Calculated properties

DFT (r2SCAN) predicts that Mg2CoNi3 in P63/mmc has a mass per unit volume of 6.07 g/cm³, a formation energy with respect to competing phases of 11 meV/atom, a cohesive energy Ec of 3.80 eV/atom and a D(EF) of 0.69 per eV per atom.
DFT (r2SCAN) gives SmRh6InB2 in #225 (remark: 4f moments left out; the magnetic order is undecided) a net spin moment of 0.1 μB/atom.
DFT (r2SCAN) predicts that Sc3Hf2Si3 in Cmcm has a mean atomic volume of 19 Å³ per atom.
DFT (r2SCAN) gives Sr2HfReO6 in P21/c a mean atomic volume of 13 Å³ per atom.